| formula | symmetry | case | theory | result |
|---|---|---|---|---|
| Ca5MgPd6 | Immm | - | r2SCAN | computed bandgap 0.00 eV |
| tetragonal Y2Pd3AuGa4 | P-4m2, No. 115 | - | r2SCAN | small-sphere absorption in water over the 400–700 nm range 30 μm²/μm³; small-sphere absorption in water over the 700–1350 nm range 4.6 μm²/μm³ |
| MnPd12Cu6 | R-3 | - | r2SCAN | rigidity modulus 49.4 GPa; Young's modulus 135 GPa; lateral contraction ratio ν 0.37; ρ 10.8 g cm⁻³; bulk modulus −V(∂P/∂V) 172 GPa; universal anisotropy index A^U 2.1 |
| trigonal Ba3Bi2ThO9 | P-3m1, No. 164 | - | r2SCAN | DOS at the Fermi level (SOC included) 0.03 per eV per atom |
| tetragonal Tl4PoCl2 | I-42d, No. 122 | - | r²SCAN+rVV10 | mean net atomic charge of Tl from Bader analysis 0.53 e; mean net atomic charge of Po from Bader analysis -0.66 e; mean net atomic charge of Cl from Bader analysis -0.74 e |
| monoclinic LaY2ScSb4 | P2/m, No. 10 | - | r²SCAN+rVV10 | ρ × λ (worst axis) 98.1 ×10⁻¹⁶ Ω m² |
| tetragonal La2Ir4Ga3Sn | P-4m2, No. 115 | - | r2SCAN | real part of the dielectric constant at a wavelength of 633 nm -0.87; imaginary dielectric function ε2(633 nm) 21 |
| Ca3Au4In2Ga2 | P-3m1 | - | r2SCAN | bare plasma frequency ωpl 4.75 eV; vF,rms 6.71 ×10⁵ m/s; ρ0λ product 15.9 ×10⁻¹⁶ Ω m²; smallest intraband plasma frequency 4.37 eV; ωp,max 4.94 eV; resistivity scaling figure of merit ρλ for the best axis 14.9 ×10⁻¹⁶ Ω m² |
| rhombohedral La2FeSnO6 | R-3, No. 148 | Mössbauer signal from 119Sn nuclei | r2SCAN | Sn isomer shift δ (vs. CaSnO3 or SnO2) 0.17 mm/s; Sn quadrupole splitting -0.16 mm/s; Vzz(Sn) 1.96 ×10²¹ V/m²; (Vxx − Vyy)/Vzz at the Sn site 0.02 |
| hexagonal MgAu6Zn6 | P6/mmm, No. 191 | - | r2SCAN | Vzz(Mg) 0.34 ×10²¹ V/m²; (Vxx − Vyy)/Vzz at the Mg site 0.00; magnitude of the Mg quadrupole coupling constant 1.63 MHz; maximum magnesium nuclear quadrupole resonance (NQR) frequency 0.490 MHz; Vzz(Zn) 2.50 ×10²¹ V/m²; (Vxx − Vyy)/Vzz at the Zn site 0.04 |
| CoSO4·H2O | C2/c | - | r²SCAN+U | valence-band separation Ev1 − Ev2 within the VBM spin channel 0.01 eV |
| orthorhombic MgMo2O5 | Cmcm, No. 63 | - | r²SCAN+U | elastic stiffness constant C11 327 GPa; elastic stiffness constant C12 153 GPa; elastic stiffness constant C13 99.9 GPa; elastic stiffness constant C22 271 GPa; elastic stiffness constant C23 102 GPa; elastic stiffness constant C33 230 GPa |
| orthorhombic BaMgAuAl2 | Imm2, No. 44 | - | r2SCAN | elastic stiffness constant C11 101 GPa; elastic stiffness constant C12 22.8 GPa; elastic stiffness constant C13 44.9 GPa; elastic stiffness constant C22 103 GPa; elastic stiffness constant C23 40.4 GPa; elastic stiffness constant C33 84.1 GPa |
| rhombohedral Sr2Hf7O16 | R-3, No. 148 | - | r²SCAN shifted to the HSE06 gap | refractive index perpendicular to the c axis at 589 nm 2.02; refractive index at 589 nm for light polarized along c 2.05 |
| monoclinic Sr5Ru2N6 | C2/c, No. 15 | - | r2SCAN | Bader volume averaged over Sr sites 18.7 Å^3; Bader volume averaged over Ru sites 15.4 Å^3; Bader volume averaged over N sites 17.6 Å^3 |
| monoclinic La2ScIn | P21/m, No. 11 | - | r2SCAN | La 5d PDOS at EF (states/eV/La atom) 0.73; La 4f PDOS at EF (states/eV/La atom) 0.085; Sc 3d PDOS at EF (states/eV/Sc atom) 0.79; In 5s PDOS at EF (states/eV/In atom) 0.023; In 5p PDOS at EF (states/eV/In atom) 0.36 |